Simulation summary

Q: What does DFT-PBEsol give for rhombohedral TlBiTe₂ [R3̄m] (remark: doubtful: it includes the strain energy of another functional's geometry)?
A: The E_f is -0.2 eV atom⁻¹.

Q: What does DFT-r2SCAN give for orthorhombic RbMnGaF₆ [Imma]?
A: The maximum spin magnetic moment on a single atom is 4.620 μB.

Task: estimate the vdW-DF-cx result for monoclinic Sc₂GeHfO₇ [Cm].
Answer: calculated bandgap 4.4 eV

Q: What does DFT-PBEsol give for tetragonal Au₂ZnGeS₄ [I4̄2m] (under 6 GPa)?
A: The V/N is 20 Å³ per atom.

Q: What does rVV10 give for monoclinic TiSnS₄ [P2/m]?
A: The V/N is 22 Å³ per atom.

Task: estimate the DFT-PBE result for tetragonal ordered SrZr₀.₅Ti₀.₅O₃ [I4/m] (under 6 GPa).
Answer: volume change -3.532 %

Q: What does DFT-PBE give for trigonal Ba₂NF [P3̄m1]?
A: The a-axis length is 3.917 angstrom, the c-axis length is 6.953 angstrom, the density is 5.531 g/cm3, the average nearest-neighbor distance is 2.798 angstrom, the shortest F–neighbor distance in the first coordination shell is 2.972 angstrom and the maximum first-shell F–neighbour separation r_max is 2.972 angstrom.

Task: estimate the DFT-PBEsol result for tetragonal Cs₂NaBiCl₆ [P4/mmm] (under 8 GPa).
Answer: reciprocal of the direction-averaged inverse hole effective mass 0.436 m0

Q: What does DFT-r2SCAN give for hexagonal BaHfSi₃O₉ [P6̄c2] (remark: doubtful)?
A: The reciprocal of the direction-averaged inverse hole effective mass is 2.925 m0.

Task: estimate the GFN1-xTB (tight binding) result for a sheet of WSSe.
Answer: calculated bandgap 2.1 eV

Task: estimate the DFT-r2SCAN result for rhombohedral ErTaC₂ [R3̄m].
Answer: V/N 13 Å³ per atom

Q: What does DFT-PBEsol give for a sheet of NbWS₄?
A: The DOS within ~0.2 eV of EF is 0.452 states/eV per atom.